crystal; symmetry; system; method; remark; specific surface energy [J/m^2]
TlLaTeSe(311); F-43m, No. 216; -; r²SCAN+rVV10; -; 0.53
KHg2; Imma; (011) surface, another cut; r2SCAN; perhaps lowered by a distortion; 0.26